{"compound": "LiGaSeS", "space_group": "I212121, #24", "method": "MGGAC", "hole effective mass (harmonic mean over directions) [m_0]": 0.653, "median optical excitation energy [eV]": 7.278}
{"compound": "NaRhSe2", "space_group": "R-3m, #166", "method": "LDA", "hole effective mass (harmonic mean over directions) [m_0]": 1.541}
{"compound": "MgAg2SiSSe3", "space_group": "Cm, #8", "method": "PBEsol", "remark": "doubtful", "hole effective mass (harmonic mean over directions) [m_0]": 0.728}
{"compound": "LiZnPO4", "space_group": "I-4", "method": "LDA", "hole effective mass (harmonic mean over directions) [m_0]": 2.801}
{"compound": "ordered Ge1.5Si1.5N4", "space_group": "Cc, #9", "method": "HSE06", "remark": "doubtful", "hole effective mass (harmonic mean over directions) [m_0]": 1.230}
{"compound": "MgPbBr4", "space_group": "P2/m, #10", "method": "r²SCAN+D3(BJ)", "hole effective mass (harmonic mean over directions) [m_0]": 0.867}
{"compound": "CaGeSeO6", "space_group": "P312, #149", "method": "r²SCAN+D3(BJ)", "remark": "doubtful", "hole effective mass (harmonic mean over directions) [m_0]": 5.449}
{"compound": "RbNaPtC6N6", "space_group": "P312, #149", "method": "PBEsol", "remark": "doubtful", "hole effective mass (harmonic mean over directions) [m_0]": 3.921}
{"compound": "CdGaSbTe", "space_group": "R3m, #160", "method": "TASK", "hole effective mass (harmonic mean over directions) [m_0]": 0.105}
{"compound": "Cd4Zn2Se5Te", "space_group": "Cm", "method": "r2SCAN", "hole effective mass (harmonic mean over directions) [m_0]": 0.279}
{"compound": "FrAgSnCl5F", "space_group": "P1", "method": "HSE06", "remark": "doubtful", "hole effective mass (harmonic mean over directions) [m_0]": 6.108}
{"compound": "AlGaGe2Se2", "space_group": "P2/m, #10", "method": "r²SCAN+rVV10", "hole effective mass (harmonic mean over directions) [m_0]": 0.193, "ΔE_mix vs. R-3m GaGeSe and R-3m AlGeSe [meV atom⁻¹]": -3.408}
{"compound": "NaBaAgSnSe4", "space_group": "I-4", "method": "r²SCAN+SOC", "hole effective mass (harmonic mean over directions) [m_0]": 0.881}
{"compound": "Cu2ZnSiO4", "space_group": "C2/m, #12", "method": "r2SCAN", "remark": "doubtful", "hole effective mass (harmonic mean over directions) [m_0]": 2.158}
{"compound": "RhAsP", "space_group": "P21, #4", "method": "rev-vdW-DF2", "remark": "doubtful", "hole effective mass (harmonic mean over directions) [m_0]": 0.499}
{"compound": "In2SSe2", "space_group": "C2/m, #12", "method": "r²SCAN+D3(BJ)", "hole effective mass (harmonic mean over directions) [m_0]": 0.766}